At the LAK level, BiTaTe4 [P-6m2] (remark: doubtful: it includes the strain energy of another functional's geometry) shows a heat of formation of 0.09 eV/atom.

According to SevenNet-0 (machine-learned potential), CaO6PbTi2 [Imm2] has a lowest zone-center optical phonon frequency (negative if imaginary) of -93.88 cm-1.